Simulation summary

LuSI (Pmmn) by HSE06+D3 → net moment 0.00 μB/atom
Ga₂AlSe₃Br₂ (P3̄m1) by r2SCAN+D4 → net moment 0.00 μB/atom